{"formula": "gas-phase reaction GeH(NMe2)3 → Ge(NMe2)3 + H", "xc": "ωB97M-V//PBE0-D3(BJ)", "bond dissociation energy at 298 K (as an enthalpy) [kJ/mol]": 335.5, "free energy change ΔG for the reaction at 298 K, 1 bar [kJ/mol]": 301, "free energy change ΔG for the reaction at 500 K, 1 bar [kJ/mol]": 276, "free energy change ΔG for the reaction at 700 K, 1 bar [kJ/mol]": 251}
{"formula": "adsorbed CHC on Rh(111) with preadsorbed CO at 6.0 per nm²", "case": "supercell area of 1.01 nm²", "xc": "rev-vdW-DF2", "remark": "this method missed its lab check on clean surfaces", "formation energy ΔE_f with respect to gaseous CH4 and H2 [eV]": 2.68, "adsorption energy penalty vs. the clean surface (positive = weaker binding) [eV]": 0.24}
{"formula": "Mo(PhEt)2 adsorbed on Mo(110) precovered with 0.6 PhEt per nm²", "case": "1.75 nm² cell, PhEt: ethylbenzene", "xc": "optB88-vdW//rev-vdW-DF2", "remark": "the same calculation in rev-vdW-DF2 missed its lab check on clean surfaces", "adsorption energy (negative values indicate binding) [eV]": -1.86, "adsorption energy penalty vs. the clean surface (positive = weaker binding) [eV]": 0.24}
{"formula": "zinc-blende GeSi", "sg": "F-43m", "case": "hydrogen in an interstitial position complexed with a gallium substitutional on silicon, an ordered alloy, charge 0, Cs symmetry, local vibrational mode: the highest of 4 found about its light atoms, mainly a stretch of Ge-H", "xc": "r2SCAN meta-GGA", "remark": "rough, as the stretch pulls hard on its neighbours", "harmonic frequency shift on replacing the defect's hydrogen with deuterium [1/cm]": -633.8, "ν(H)/ν(D) (harmonic, H → D at the defect)": 1.409}
{"formula": "wurtzite AlN", "sg": "P63mc", "case": "B on Al's site next to a vacancy of Al, in its lowest form at each charge", "xc": "HSE06 hybrid DFT", "remark": "not checked against measurements", "(2-/3-) triple acceptor level above the valence band [eV]": 3.03, "∂(ε(-2/-3) − E_VBM)/∂P [meV/GPa]": 9, "pressure dependence of the (-2/-3) level depth below E_C, d(E_C − E_T)/dP [meV/GPa]": 35}
{"formula": "wurtzite ZnO co-doped with Na (4.17% of cation sites) and Ga (4.17% of cation sites)", "case": "relaxed lattice parameters and positions (zero stress), one Zn44Na2Ga2O48 SQS, no configurational averaging", "xc": "DFT-LDA", "remark": "not checked against measurements", "k_t^2 [%]": 7.8}
{"formula": "melt-quenched amorphous InGaZnO4 (quench rate 3 K/ps)", "case": "Zn atom (bonded to 6 O at 2.04 to 2.46 Å), quenched, defect-free, sample ID 8", "xc": "LAK on r2SCAN geometries", "remark": "such values missed their lab check; a learned potential made the glass", "⁶⁷Zn NMR quadrupolar coupling parameter C_Q [MHz]": -13.3}
{"formula": "amorphous HfO2 with 6.7 OH per nm²", "case": "trimethylamine adsorbed, 1.19 nm² cell", "xc": "rev-vdW-DF2//r2SCAN+rVV10", "remark": "not checked against measurements; one patch of a glass that a learned potential made", "molecular adsorption energy (negative if bound) [eV]": -0.99}
{"formula": "gaseous POI", "case": "name: iodooxophosphorus", "xc": "ωB97M-V//ωB97X-D3(BJ)", "spin degeneracy of the electronic ground state": 1}
{"formula": "zinc-blende AsGa", "case": "hydrogen in an interstitial position complexed with an oxygen substitutional on arsenic, most favourable atomic arrangement for each defect charge", "xc": "HSE06 hybrid DFT", "lowest diagonal component of the elastic dipole tensor in its principal axes, for charge state +2 and a Fermi level at the valence band edge (positive if it swells the crystal) [eV]": -0.7, "intermediate principal value of the elastic dipole tensor (positive = expansive) for charge state +2, Fermi level at the VBM [eV]": 6.9, "highest elastic dipole principal value for the defect with charge +2, Fermi level at the top of the valence band (expansion positive) [eV]": 7.6}
{"formula": "Co", "sg": "P63/mmc", "case": "B migration by the interstitial mechanism, ferromagnetic", "xc": "r2SCAN on rescaled RPBE geometries", "remark": "the same calculation in RPBE missed its lab check on diffusivities; this functional tends to overestimate metals' moments", "classical energy barrier to three-dimensional migration (no ZPE) [eV]": 1.43, "ZPE-corrected 3D migration barrier (ZPE from RPBE) [eV]": 1.40}
{"formula": "clean Cu2O(111) surface", "case": "ordered monolayer of the phosphonic acid C10H6F17O3P (R-PO(OH)2 → RPO3H* + H*, R = 1H,1H,2H,2H-perfluorodecyl, H* on a surface anion)", "xc": "optB88-vdW on rev-vdW-DF2 geometries", "remark": "not checked against measurements; a non-stoichiometric surface may be more stable; a small difference, which magnifies errors; at one density or more, includes a rearrangement of the surface; at one density or more, a proton has passed between the heads, so the equation gives their average form", "reaction energy per additional molecule as coverage goes from 2.15 to 3.23 nm⁻² (negative if favourable) [eV]": -4.0}